DFT results

RPBE//r2SCAN+rVV10 run on HfF4 (100) surface, reaction Hf(tfac)2* + 2 F* → Hf vacancy + HfF2(tfac)2(g) (tfac = trifluoroacetylacetonate) at a top Hf atom (originally bonded to 6 F), in-plane supercell area: 1.52 nm2 (remark: not checked against measurements; a state may be metastable) finished: ΔE_des of the etch product = -0.28 eV